Computed values

Q: What does DFT-r2SCAN give for GeP<sub>2</sub> [No. 205]?
A: The 589 nm reflectivity is 50.31 %, the refractive index at 589 nm is 3.926, the extinction coefficient at 589 nm is 2.709, the refractive index at 193 nm is 1.370 and the extinction coefficient at 193 nm is 3.008.

Q: What does DFT (LDA) give for CrC [Fm-3m] (-3% biaxial strain in the (001) plane)?
A: The magnetic moment is 0.00 Bohr magnetons per atom.

Q: What does DFT-r2SCAN give for PtAg intermetallic [No. 166] (+0.5% biaxial strain in the (0001) plane)?
A: The cell length a is 2.811 angstrom, the lattice constant c is 28.30 angstrom, the mass per unit volume is 15.58 g/cm3, the average nearest-neighbor distance is 2.811 angstrom, the minimum first-shell distance around Ag is 2.811 angstrom and the maximum first-shell bond length around silver is 2.899 angstrom.

Q: What does PET-OMat-S (machine-learned potential) give for V<sub>2</sub>PdCu intermetallic [No. 123]?
A: The ΔH<sub>f</sub> is -0.05 eV per atom.

Task: estimate the DFT-PBEsol result for Sr3In2O5Te [P4/mmm].
Answer: elastic constant C<sub>44</sub> 28.87 GPa, ν<sub>VRH</sub> 0.325, polycrystalline longitudinal sound velocity 4.617 km/s, aggregate shear-wave velocity V<sub>S</sub> 2.349 km/s and Debye temperature from elastic wave velocities 299.7 K

Task: estimate the DFT-PBEsol result for Sc<sub>3</sub>Ru<sub>2</sub>Fe intermetallic [No. 123] (at 12 GPa).
Answer: cell length a 3.079 angstrom, lattice constant c 9.174 angstrom, mass per unit volume 7.502 g/cm3, average nearest-neighbor distance 2.652 angstrom and d<sub>avg</sub> (Sc site to first-shell neighbours) 2.795 angstrom

Q: What does DFT-PBEsol give for Mn<sub>6</sub>S<sub>4</sub>SeTe [No. 8] (+0.5% uniaxial strain along [001]) (remark: not the ground state)?
A: The volume is 22.3 Å^3/atom.

Task: estimate the DFT-HSE06 result for Ba<sub>3</sub>La<sub>6</sub>CoNi<sub>2</sub> intermetallic [No. 162].
Answer: ΔH<sub>f</sub> -0.04 eV per atom

Q: What does DFT-HSE06 give for SrCa3Mg4 [P4/mmm]?
A: The B<sub>0</sub> is 23 GPa.

Task: estimate the DFT-HSE06 result for TaMo15 [Pm-3m].
Answer: calculated electronic band gap 0.00 eV

Task: estimate the PET-OMAD-S+D3(BJ) (machine-learned potential) result for InSbSeTe<sub>2</sub> [No. 160].
Answer: G<sub>Hill</sub> 18.63 GPa, VRH Young's modulus 49.35 GPa, elastic constant C<sub>11</sub> 77.28 GPa, elastic constant C<sub>12</sub> 33.69 GPa, elastic constant C<sub>13</sub> 37.33 GPa and elastic constant C<sub>33</sub> 55.62 GPa

Q: What does MGGAC give for RuLaBa$_2$O$_6$ [R$\bar{3}$] (+2% [0001] uniaxial strain)?
A: The calculated electronic band gap is 1.24 eV.

Task: estimate the MACE-MPA-0 (machine-learned potential) result for Ta<sub>3</sub>FeCo<sub>7</sub>Sn intermetallic [No. 160].
Answer: volume 13.0 Å^3/atom

Q: What does EAM (force field) give for WCo<sub>5</sub> intermetallic [No. 189]?
A: The volume is 11.9 Å^3/atom.

Q: What does vdW-DF give for CsRbLi2Te2 [P4mm]?
A: The volume is 36.4 Å^3/atom.

Task: estimate the DFT-PBEsol result for MnCoNi<sub>6</sub> intermetallic [No. 25].
Answer: volume 10.6 Å^3/atom

Task: estimate the DFT-PBEsol result for TaTiCo<sub>6</sub> intermetallic [No. 25] (-2% biaxial strain in the (001) plane).
Answer: magnetic moment 0.55 Bohr magnetons per atom

Task: estimate the DFT-PBEsol result for Y3FeInS7 [P63] (on the lattice of La3FeInS7).
Answer: average DOS within approximately ±0.4 eV of the Fermi level 0.282 states/eV per atom, spin polarization around the Fermi energy -75.06 % and maximum local spin moment 3.251 Bohr magnetons

Q: What does DFT-PBEsol give for IrAlO<sub>4</sub> (iridium aluminum oxide) [No. 59]?
A: The calculated electronic band gap is 0.00 eV.

Task: estimate the DFT-PBEsol result for Ti<sub>2</sub>V<sub>2</sub>Cu<sub>3</sub> intermetallic [No. 156].
Answer: average DOS within approximately ±0.2 eV of the Fermi level 1.346 states/eV per atom

Q: What does PBEsol+D3(BJ) give for SiSe<sub>2</sub> [No. 72]?
A: The absorption edge at α = 10 μm⁻¹ is 3.231 eV, the 589 nm reflectivity is 19.25 %, the refractive index at 589 nm is 2.563, the extinction coefficient at 589 nm is 0.001, the refractive index at 193 nm is 2.303 and the extinction coefficient at 193 nm is 1.879.

Task: estimate the DFT-PBEsol result for Hf<sub>3</sub>Zr<sub>2</sub>CrN<sub>6</sub> (hafnium zirconium chromium nitride) [No. 10] (remark: doubtful).
Answer: magnetic moment 0.00 Bohr magnetons per atom

Task: estimate the SG4 result for Ba2InGaO5 [Cm] (+0.5% biaxial strain in the (001) plane).
Answer: m<sub>e</sub>* 0.32 m_e

Task: estimate the DFT-PBEsol result for delta-Al3Ni2 [P-3m1] (+1.5% shear strain between [1-100] and [11-20]).
Answer: average DOS within approximately ±0.2 eV of the Fermi level 0.263 states/eV per atom, energy relative to the unstrained structure 0.775 meV atom⁻¹ and shear stress σ<sub>s</sub> 1.246 GPa